OH-terminated amorphous SiO2 (4.1 OH nm⁻²), etch step (*O)SiF3 + H2(g) → *OH + SiHF3(g) (H2 breaking the last Si-O back bond; once the site has reacted with 2 HF), at the Si atom initially coordinated to three F at 1.56, 1.57 and 1.57 Å and one O at 1.60 Å, breaking the 1.60 Å bond, 1.45 nm² supercell | rev-vdW-DF2//r2SCAN+rVV10 (remark: not checked against measurements; one patch of a glass that a learned potential made; one site of one small amorphous model; the surface is metastable, as it has a lower form) | E_ads = E(surface + reactant) − E(surface) − E(reactant): -0.08 eV | net energy change from isolated reactants to isolated products: 1.18 eV | energy of the separated products relative to the separated reactants for the best site found: 0.98 eV | ΔE (separated reactants → adsorbed products): 0.79 eV
(2×1) Si(100) with one fluorine atom chemisorbed on each atom of the surface dimers, etch step (*Si)2(*SiF)SiF + HF(g) → (*Si)2SiF2 + *SiHF (HF breaking the Si-Si dimer bond; doped with P; P in place of a subsurface Si, two bonds from the site), in-plane cell area of 1.18 nm² | r2SCAN+rVV10 (remark: not checked against measurements; a state is metallic, and so sensitive to the k-mesh) | E_ads = E(surface + reactant) − E(surface) − E(reactant): -0.42 eV